Computed values

With DFT-r2SCAN, we obtain for Sc₅Te₃ (P6₃/mcm, hexagonal) (remark: without LO-TO splitting) a highest phonon wavenumber at q = 0 (without LO–TO splitting) of 287 cm-1. Calculations on KCuUSe₃ (Cmcm, orthorhombic) with r2SCAN+rVV10 (remark: without LO-TO splitting) yield a highest phonon wavenumber at q = 0 (without LO–TO splitting) of 201 cm-1. Calculations on Ca₂GeBr₆ (P3̄1m, trigonal) with r2SCAN+rVV10 (remark: without LO-TO splitting) yield a highest phonon wavenumber at q = 0 (without LO–TO splitting) of 220 cm-1. With r2SCAN+rVV10, we obtain for Dy₂CdTe₄ (Fd3̄m, cubic) (remark: without LO-TO splitting) a highest phonon wavenumber at q = 0 (without LO–TO splitting) of 166 cm-1. With r2SCAN+U, we obtain for ZnVO(PO₄) (C2/c, monoclinic) (remark: without LO-TO splitting) a highest phonon wavenumber at q = 0 (without LO–TO splitting) of 1090 cm-1. With r2SCAN+U, we obtain for marinite Li₂Co(SO₄)₂ (remark: without LO-TO splitting) a highest phonon wavenumber at q = 0 (without LO–TO splitting) of 1247 cm-1. With DFT-r2SCAN, we obtain for BaCuSF (P4/nmm) (remark: without LO-TO splitting) a highest phonon wavenumber at q = 0 (without LO–TO splitting) of 298 cm-1. With r2SCAN+rVV10, we obtain for TiMoTe₃F (P3m1, trigonal) (remark: without LO-TO splitting) a highest phonon wavenumber at q = 0 (without LO–TO splitting) of 376 cm-1. Calculations on MnNiSi (Pnma, orthorhombic) with DFT-r2SCAN (remark: without LO-TO splitting) yield a highest phonon wavenumber at q = 0 (without LO–TO splitting) of 432 cm-1. With DFT-r2SCAN, we obtain for Rb₂S₂O₃·H₂O (C2/m, monoclinic) (remark: has imaginary modes; without LO-TO splitting) a highest phonon wavenumber at q = 0 (without LO–TO splitting) of 3775 cm-1. With DFT-r2SCAN, we obtain for Sc2O2(SeO3) (P21/c) (remark: without LO-TO splitting) a highest phonon wavenumber at q = 0 (without LO–TO splitting) of 884 cm-1. Calculations on Sr₃US₆ (R3̄c, rhombohedral) with r2SCAN+rVV10 (remark: without LO-TO splitting) yield a highest phonon wavenumber at q = 0 (without LO–TO splitting) of 377 cm-1. Calculations on Fe₂Co₃ (I4/mmm, tetragonal) with DFT-r2SCAN (remark: without LO-TO splitting) yield a highest phonon wavenumber at q = 0 (without LO–TO splitting) of 306 cm-1. With r2SCAN+rVV10, we obtain for Li2C6H4O8S2·2H2O (P-1) (remark: without LO-TO splitting) a highest phonon wavenumber at q = 0 (without LO–TO splitting) of 3551 cm-1. With DFT-r2SCAN, we obtain for cubic double perovskite Ba₂ZnReO₆ (remark: has imaginary modes; without LO-TO splitting) a highest phonon wavenumber at q = 0 (without LO–TO splitting) of 790 cm-1. Calculations on khatyrkite (CuAl₂) with DFT-r2SCAN (remark: without LO-TO splitting) yield a highest phonon wavenumber at q = 0 (without LO–TO splitting) of 333 cm-1.